First-principles data

- silyl-transfer reaction PtCl2(CO)2 + SiH2Cl2 → Pt(SiHCl2)Cl(CO)2 + HCl in the gas phase: ωB97X-D3(BJ) Pt-Si distance (new bond in the first product) 2.34 Å, Pt-Si Mayer bond order (new bond in the first product) 0.84, Hirshfeld charge on the Pt in the first product 0.20 e, H-Cl distance (new bond in the second product) 1.28 Å, H-Cl Mayer bond order (new bond in the second product) 0.99